Computed values

Crystal & Symmetry & System & Theory & Remark & Total magnetic moment per cell [Bohr magnetons] & Highest spin magnetic moment among all atomic sites [Bohr magnetons] \\
\hline
trigonal zinc cadmium telluride ZnCdTe$_2$ & P3m1 & substitutional In impurity at the Cd site (site 2 of 3), 16.7% In doping & DFT (LDA) & doubtful & 0.100 & 0.033 \\
orthorhombic magnesium copper vanadium oxide MgCuVO$_4$ & Cmcm & substitutional Zr impurity at the vanadium site, sublattice concentration 1/4 & DFT (PBEsol) & - & 1 & 0.221 \\